DFT-PBEsol predicts that ordered Sn0.1Si0.4Ge0.5 (space group Cm, No. 8) (uniaxial [001] strain of +2.4%, laterally clamped) (remark: doubtful: the gap is so narrow that the bands may be inverted) has a hole effective mass mh* harmonically averaged over directions of 0.089 m_e. PET-OMat-S+D3(BJ) (machine-learned potential) predicts that In3Al3P4As2 (space group Cm, No. 8) (ε_biax = -0.8% in the (010) plane) has a strain energy per atom of 1.214 meV/atom and a mean in-plane normal stress in the tension-positive convention of -1.049 GPa.